First-principles data

optB88-vdW//r2SCAN+rVV10 run on bare tungsten(110), MoO2Cl2 adsorbed on a full inhibitor layer of (dimethylamino)trimethylsilane (bound by SiMe3(NMe2) → SiC5H14N* + ½ H2; 2.0 per nm²), less one molecule per cell,, 1.48 nm² cell (remark: not checked against measurements; the adsorbed precursor has a lower state, perhaps behind a barrier) finished: molecular E_ads, negative for exothermic adsorption = -4.66 eV
rev-vdW-DF2//r2SCAN+rVV10 run on bare ruthenium(0001), tetrakis(dimethylamido)hafnium adsorbed on a full inhibitor layer of 1,2,4-triazole (bound by triazole → C2H3N3*; 3.8 per nm²), 1.57 nm² cell (remark: not checked against measurements) finished: molecular E_ads, negative for exothermic adsorption = -0.76 eV
HSE06-D3(BJ)//r2SCAN+rVV10 run on methylated amorphous SiO2 (a model of SiOCH), with 2.8 Si-CH3 and 1.4 OH per nm², tricarbonyl(2,3-dimethylbutadiene)ruthenium adsorbed on a full inhibitor layer of (dimethylamino)trimethylsilane (bound by SiMe3(NMe2) + H* → SiC3H9* + C2H7N; 0.7 per nm²), 1.45 nm² cell (remark: not checked against measurements; one patch of a glass that a learned potential made; the slab may have a lower form) finished: molecular E_ads, negative for exothermic adsorption = -0.65 eV
ωB97M-V//r2SCAN+rVV10 run on amorphous HfO2 surface with an OH density of 6.7 nm⁻², H2O adsorbed on a full inhibitor layer of hexafluoroacetylacetone (enol) (bound by Hhfac + OH* → C5HO2F6* + H2O; 2.5 per nm²), 1.19 nm² cell (remark: r2SCAN+rVV10 missed its lab check on layers' densities and losses; one patch of a glass that a learned potential made) finished: molecular E_ads, negative for exothermic adsorption = -0.86 eV
ωB97M-V//r2SCAN+rVV10 run on amorphous Si3N4 with 4.3×10¹⁴ cm⁻² NH2 and 4.3×10¹⁴ cm⁻² NH, (cyclopentadienyl)tris(dimethylamido)hafnium adsorbed on a full inhibitor layer of pivalic acid (bound by tBuCOOH + NH2* → C5H9O2* + NH3; 3.4 per nm²), less one molecule per cell,, 1.16 nm² cell (remark: not checked against measurements; one patch of a glass that a learned potential made; the slab has a lower form) finished: molecular E_ads, negative for exothermic adsorption = -0.92 eV
r2SCAN+rVV10 run on clean (100) surface of TiN, bis(cyclopentadienyl)ruthenium adsorbed on a full inhibitor layer of ethanol (bound by EtOH → C2H5O* + ½ H2; 6.7 per nm²), 1.78 nm² cell (remark: not checked against measurements) finished: molecular E_ads, negative for exothermic adsorption = -0.50 eV
rev-vdW-DF2//r2SCAN+rVV10 run on bare molybdenum(110), tetrakis(dimethylamido)hafnium adsorbed on a full inhibitor layer of butanal (bound by butanal → C4H7O* + ½ H2; 5.9 per nm²), 1.54 nm² cell (remark: not checked against measurements) finished: molecular E_ads, negative for exothermic adsorption = -0.52 eV
rev-vdW-DF2//r2SCAN+rVV10 run on amorphous Al2O3 with 7.2 OH per nm², tricarbonyl(cycloheptatriene)molybdenum adsorbed on a full inhibitor layer of bis(dimethylamino)dimethylsilane (bound by SiMe2(NMe2)2 + H* → SiC4H12N* + C2H7N; 1.8 per nm²), 1.11 nm² cell (remark: not checked against measurements; one patch of a glass that a learned potential made; the slab has a lower form) finished: molecular E_ads, negative for exothermic adsorption = -0.60 eV
rev-vdW-DF2//r2SCAN+rVV10 run on bare copper(111), WCl5 adsorbed, 0.88 nm² cell (remark: this method missed its lab check on desorption) finished: molecular E_ads, negative for exothermic adsorption = -1.92 eV